First-principles data

* MnTiTaO6 (P4_2nm): r2SCAN+U 3d-projected electron count per Mn site in the occupied bands 4.9, Mn 3d-band center vs. VBM (occupied states) -3.92 eV, 3d-projected electron count per Ti site in the occupied bands 1.8, Ti 3d-band center vs. VBM (occupied states) -4.35 eV, 5d-projected electron count per Ta site in the occupied bands 2.3, Ta 5d-band center vs. VBM (occupied states) -4.95 eV
* BaSrGe (P4/nmm): DFT (r2SCAN) 5p-projected electron count per Ba site in the occupied bands 6.0, Ba 5p-band center vs. VBM (occupied states) -14.32 eV, 4s-projected electron count per Ge site in the occupied bands 1.7, Ge 4s-band center vs. VBM (occupied states) -7.25 eV, 4p-projected electron count per Ge site in the occupied bands 4.4, Ge 4p-band center vs. VBM (occupied states) -1.00 eV
* VMn2Zn (P4/mmm): DFT (r2SCAN) 3d-projected electron count per V site in the occupied bands 4.0, barycentre of the filled part of the V 3d band referenced to the Fermi energy -2.05 eV, 3d-projected electron count per Mn site in the occupied bands 5.8, barycentre of the filled part of the Mn 3d band referenced to the Fermi energy -2.66 eV, 3d-projected electron count per Zn site in the occupied bands 9.9, barycentre of the filled part of the Zn 3d band referenced to the Fermi energy -7.39 eV
* ScMoGe (P4/nmm): DFT (r2SCAN) 3d-projected electron count per Sc site in the occupied bands 1.9, barycentre of the filled part of the Sc 3d band referenced to the Fermi energy -1.60 eV, 4d-projected electron count per Mo site in the occupied bands 5.3, barycentre of the filled part of the Mo 4d band referenced to the Fermi energy -2.74 eV, 4s-projected electron count per Ge site in the occupied bands 1.4, barycentre of the filled part of the Ge 4s band referenced to the Fermi energy -9.25 eV